First-principles data

[r2SCAN ΔSCF on r2SCAN+rVV10 geometries] α-Al₂O₃ (0001) (hydroxylated, bridging OH: 15.3 nm⁻²), In atom (bonded to 3 C, and to O of the surface) of intact adsorbed InEt3, θ = 0.73 nm⁻² (remark: its lab check passed, but had no case like this; its calibration, in a metal, may not carry over): In 3d5/2 binding energy (referenced to the vacuum level of the adsorbate-free surface, calibrated to one measured line) = 448.19 eV
[ωB97X-D3(BJ)] gaseous AsH3⁺, doublet, cation of: arsine: central atom–ligand distance d(As–H) = 1.493 Å, angle subtended at As by two H atoms = 112 °